Computed values

## the reaction NH* → H* + N* on Sc/Si-terminated ScSi(010) (axes c < a < b)
optB88-vdW//rev-vdW-DF2 results
remark: not checked against measurements; the program warned about an electronic state
reaction energy at infinite separation of the adsorbed species: -0.02 eV

## hydrogenated amorphous SiCN with 39 atomic percent hydrogen (simulated as Si36N22C28H54), reaction Si-N + HBr → Si-Br + H-N of one molecule with one Si-N bond, lowest found in a search over such bonds
rev-vdW-DF2 on r²SCAN+rVV10 geometries results
remark: the same calculation in r2SCAN+rVV10 missed its lab check on reaction energies; the glass is a bond-switching model
product-state energy with the free molecule plus empty glass as the zero of energy (negative = more stable): -1.45 eV

## reaction CCHO* + O* → CCO* + OH* on the Mo(321) surface
RPBE//rev-vdW-DF2 results
remark: not checked against measurements
reaction energy at infinite separation of the adsorbed species: 0.56 eV

## CHNH2_ad → CHNH_ad + H_ad on Al-terminated γ-TiAl (110)
RPBE//rev-vdW-DF2 results
remark: not checked against measurements
reaction energy at infinite separation of the adsorbed species: -0.42 eV

## scission of surface-bound CHCHCHCH into surface-bound CHCHCH and CH on the N/Ti termination of TiN(100)
rev-vdW-DF2 results
remark: not checked against measurements
reaction energy at infinite separation of the adsorbed species: 1.41 eV

## bromine abstraction from adsorbed Al(N(CH3)2)2Br by the aluminum/scandium-terminated (111) face of Al3Sc to leave Al(N(CH3)2)2 and Br on the surface
r²SCAN+rVV10//rev-vdW-DF2 results
remark: this method puts whole depositions too far uphill
reaction energy at infinite separation of the adsorbed species: -0.01 eV

## amorphous Al2O3 with 7.2 OH per nm², reaction O-H* + MoO2Cl2 → O-MoO2Cl* + HCl at a full inhibitor layer of phenol (bound by phenol + OH* → C6H5O* + H2O; 3.6 per nm²), 1.11 nm² cell
HSE06-D3(BJ)//r²SCAN+rVV10 results
remark: not checked against measurements; one patch of a glass that a learned potential made; the separated products may be too high; the slab has a lower form
ΔE_r for non-interacting reactants going to non-interacting products: -0.23 eV

## the reaction CH2NC* → CH2* + CN* on Ni/Si-terminated NiSi(010) (axes b < a < c)
optB88-vdW//rev-vdW-DF2 results
remark: not checked against measurements
reaction energy at infinite separation of the adsorbed species: -0.50 eV